LaAlO3 (amorphous), one Ar atom, lowest-energy interstitial site of one cell, centre 2.37 Å from the nearest pristine host atom, shortest contact with the host Ar···O 2.74 Å
functional: r2SCAN on r2SCAN+rVV10 geometries
remark: not checked against measurements; a learned potential made the glass
insertion energy (from the gas phase, negative when bound): 0.81 eV

Rh atom inserted into amorphous Y2Si2O7, total charge +1, EF halfway between the band edges, sample mean over cells with the metal at each cell's lowest-energy site
functional: r2SCAN+rVV10 on r2SCAN geometries
remark: not checked against measurements; a learned potential made the glass
dissolution energy relative to bulk Rh: 2.30 eV
solution energy (atomic Rh reference): -3.49 eV

Al3 Nb1 [I4/mmm, no. 139], substitutional Ca on the Nb site (Ca_Nb)
functional: PBEsol on r2SCAN geometries
remark: not checked against measurements
solution energy of Ca relative to bulk Ca and bulk Nb: 2.31 eV

Si2 Ti1 [Fddd, no. 70], substitutional vanadium on the Si site, chemical potentials bounded by the elemental phases or spontaneous vacancy formation, competing compounds not considered
functional: r2SCAN
remark: not checked against measurements
solution energy of V under Ti-rich conditions, relative to bulk V: 0.37 eV
solution energy of V under Si-rich conditions, relative to bulk V: 1.16 eV

N1 Zr1 [Fm-3m, no. 225], bound O–vacancy pair, with the vacancy on the N site,, O neighboring 6 Zr, incl. N vacancy formation, μ_O from O2(g), μ_N from pure N
functional: r2SCAN+rVV10 on rescaled r2SCAN geometries
remark: not checked against measurements
energy of solution ΔE_sol (ZPE not included): -1.39 eV
dissolution energy with r2SCAN zero-point correction: -1.37 eV

Ir atom inserted into amorphous TiSi2O6, q = 0, average of the lowest-energy sites of the cells
functional: DD-PBE0 on r2SCAN geometries
remark: not checked against measurements; a learned potential made the glass; the glass settled further in some cells
solution energy (atomic Ir reference): -2.60 eV